cubic CaPdBi(110) slab (F4̄3m), slab thickness = 4.7 Å; r2SCAN meta-GGA; average nearest-neighbor distance ⟨dNN⟩: 2.726 angstrom; film thickness (nucleus to nucleus): 2.602 angstrom; separation of the closest pair of atoms: 2.720 angstrom
tetragonal ordered AuBr₀.₅I₀.₅ (P4₂cm), sheet, 2-layer slab; optB88-vdW (remark: doubtful); IP: 4.64 eV
monoclinic MgAgCl₃(010) slab (P2₁/m), slab thickness = 13.0 Å; HISS; IP: 7.95 eV
monoclinic AlB₆N₇ (C2), In_B (site 3 of 3), 1 in every 24 substituted; optB88-vdW (remark: doubtful: it includes the strain energy of another functional's geometry); substitution energy E_sub: 7.36 eV
trigonal SnGeSiO₆(112̄0) slab (P312), slab thickness = 4.8 Å; DFT (PBEsol); IP: 7.79 eV
PdAg15 (P-6m2), neutral Ag interstitial, 32-atom cell, Ag-rich; DFT-LDA (remark: doubtful: it includes the strain energy of another functional's geometry); ΔEf: 2.53 eV
CoPt4Pd (P4/mmm); DFT (PBEsol); atomic volume: 14.2 Å³/atom
orthorhombic NaLaHf₂O₆ (Imm2); r2SCAN meta-GGA; a-axis length: 5.768 angstrom; b-axis lattice constant: 8.045 angstrom; lattice parameter c: 5.721 angstrom